Simulation summary

| compound | system | theory | remark | average Bader charge per Cl atom in the interlayer [e] | d_min(Cl-Al) [Å] | d_min(Cl-Ru) [Å] |
|---|---|---|---|---|---|---|
| CsCl-type RuAl(110) / 12.7 Cl atoms nm⁻² / CsCl-type RuAl(110) | layers listed bottom to top, close-packed directions aligned | r2SCAN meta-GGA | an idealized interface | -0.65 | 2.33 | 2.48 |